| compound | symmetry | system | functional | remark | density of states within about 0.4 eV of the Fermi level [states/eV per atom] |
|---|---|---|---|---|---|
| BaIr | P63/mmc | neutral Ba vacancy (V_Ba), periodic cell with 32 atoms | HSEsol | doubtful | 0.480 |